Simulation summary

[HSE06 on r2SCAN+rVV10 geometries] vacuum-separated HfO2 (011) slab containing 8 cation planes and constructed from the non-centrosymmetric orthorhombic structure (space group Pca2_1), c as polar axis, both surfaces N-substituted, each with 1 × 2 N replacing 1 × 3 O per 37 Å² (remark: this method missed its lab check; the k-mesh can miss a band edge): ionisation energy (from the bulk band edge, polarization's positive face) = 7.17 eV
[r2SCAN+rVV10] vacuum-separated Hf0.5Zr0.5O2 (100) slab containing 6 cation planes and constructed from the antipolar orthorhombic structure (space group Pbca), hkl relative to a 10.0 Å × 5.2 Å × 5.1 Å cell, alternating Hf and Zr cation planes, each surface covered with 3 H2O per 27 Å² cell (remark: not checked against measurements; some molecules are loosely bound and turn easily; sensitive to the arrangement of H; the k-mesh can miss a band edge): ionisation energy (mean of both faces) = 6.49 eV, electron affinity (mean of both faces) = 1.90 eV